Computed values

With PBE, we obtain for trigonal Ga2In4As3Sb3 (space group P3m1) a heat of formation of -0.16 eV atom⁻¹.

With PET-OMat-S (machine-learned potential), we obtain for orthorhombic Pb3SSe2 (space group Immm) a heat of formation of -0.56 eV atom⁻¹.

Calculations on EuPdIn4 (space group Cmcm) with PBE+U yield a heat of formation of -0.47 eV atom⁻¹.

With MACE-MPA-0 (machine-learned potential), we obtain for monoclinic AlInO3 (space group Cm) a heat of formation of -2.29 eV atom⁻¹.

With PBE, we obtain for monoclinic Al2TaTi (space group P2/m) a heat of formation of -0.14 eV atom⁻¹.

With PBE, we obtain for cubic Ni6Y3Si2 (space group Im-3m) a heat of formation of -0.66 eV atom⁻¹.

With PBE+D3, we obtain for cubic BiRb3 a heat of formation of -0.34 eV atom⁻¹.

Calculations on orthorhombic ZrSi3O8 (space group C222) with MACE-MPA-0 (machine-learned potential) yield a heat of formation of -2.79 eV atom⁻¹.

Calculations on rhombohedral GeSn5N8 (space group R-3m) with PET-MAD-S 1.6 (machine-learned potential) yield a heat of formation of 0.07 eV atom⁻¹.

Calculations on orthorhombic MgSi2O4 (space group Imma) with MACE-MPA-0 (machine-learned potential) yield a heat of formation of -2.37 eV atom⁻¹.

With PBE+D3, we obtain for rhombohedral Al2Ga2Sb3As (space group R3m) (remark: doubtful: it includes the strain energy of another functional's geometry) a heat of formation of -0.18 eV atom⁻¹.

With PET-OMAD-S (machine-learned potential), we obtain for orthorhombic Al2ScYN4 (space group Pmm2) a heat of formation of -1.50 eV atom⁻¹.

With PBE, we obtain for trigonal Zn4Hg2Se3Te3 (space group P3m1) a heat of formation of -0.43 eV atom⁻¹.

With PBE+D3(BJ), we obtain for CdI2-type IrTe2 a heat of formation of -0.26 eV atom⁻¹.

With SevenNet-l3i5 (machine-learned potential), we obtain for Cu2NiSb (space group Fm-3m) a heat of formation of 0.13 eV atom⁻¹.

Calculations on trigonal Al2BiLaO6 (space group P-3m1) with LDA (remark: doubtful: it includes the strain energy of another functional's geometry) yield a heat of formation of -2.78 eV atom⁻¹.

With PBEsol, we obtain for AgMg3 (space group P63/mmc) a heat of formation of -0.12 eV atom⁻¹.

With PBE+U, we obtain for tetragonal V4BaNa2O12 (space group P4/mmm) a heat of formation of -2.44 eV atom⁻¹.

Calculations on tetragonal Zn4CdO5 (space group I-4m2) with PBEsol yield a heat of formation of -1.38 eV atom⁻¹.

With PBEsol, we obtain for Ru2AsO (space group Pmm2) (remark: doubtful: it includes the strain energy of another functional's geometry) a heat of formation of 0.13 eV atom⁻¹.

Calculations on CuWO3 (space group Pm-3m) with PBE yield a heat of formation of -1.32 eV atom⁻¹.

With PET-MAD-S 1.6 (machine-learned potential), we obtain for trigonal Hf4SSe6Te (space group P3m1) (remark: doubtful: it includes the strain energy of another functional's geometry) a heat of formation of -1.49 eV atom⁻¹.

Calculations on Cd3ZnTe4 (space group Cm) with LDA yield a heat of formation of -0.36 eV atom⁻¹.

Calculations on rhombohedral SnCd2GeO6 (space group R3) with PBE yield a heat of formation of -1.36 eV atom⁻¹.

Calculations on orthorhombic SbAl2PAs2 (space group Imm2) with PBE yield a heat of formation of -0.15 eV atom⁻¹.

With LDA, we obtain for rhombohedral InAgSTe (space group R3m) (remark: doubtful: it includes the strain energy of another functional's geometry) a heat of formation of -0.26 eV atom⁻¹.

Calculations on orthorhombic In4AuNi6Pd (space group Pmm2) with PW91 (remark: doubtful: it includes the strain energy of another functional's geometry) yield a heat of formation of 0.00 eV atom⁻¹.

With PBEsol, we obtain for orthorhombic MgPbSSe (space group Pmm2) a heat of formation of -0.75 eV atom⁻¹.

Calculations on trigonal Ti3SiGe4 (space group P3m1) with r2SCAN yield a heat of formation of 0.37 eV atom⁻¹.

With PBE+D3(BJ), we obtain for CdI2-type MgI2 (space group P-3m1) a heat of formation of -1.39 eV atom⁻¹. When it is measured, the formation enthalpy is -86 kcal/mol (298 K).

Calculations on tetragonal Ti5Te4 (space group I4/m) with MACE-MPA-0 (machine-learned potential) yield a heat of formation of -0.71 eV atom⁻¹.

With PET-OMat-S (machine-learned potential), we obtain for tetragonal Ni2LuB2C (space group I4/mmm) a heat of formation of -0.54 eV atom⁻¹.